Computed values

tungsten (W) (#229), randomly placed Zr atoms on W sites, N_defects/N_sites = 12.0/100 by GGA-PBEsol → shortest Zr–Zr distance 2.77 Å, shortest Zr–W distance 2.71 Å, shortest W–W distance 2.62 Å
copper dialuminide (CuAl2) (#140), randomly placed Zr atoms on Al sites, 9% of Al sites, equivalent to 6.2 per 100 total lattice sites by GGA-PBEsol (remark: many defects may have changed form on relaxing; not fully relaxed) → shortest Zr–Zr distance 2.83 Å, shortest Zr–Cu distance 2.58 Å, shortest Zr–Al distance 2.74 Å, shortest Cu–Cu distance 2.37 Å, shortest Cu–Al distance 2.36 Å, shortest Al–Al distance 2.52 Å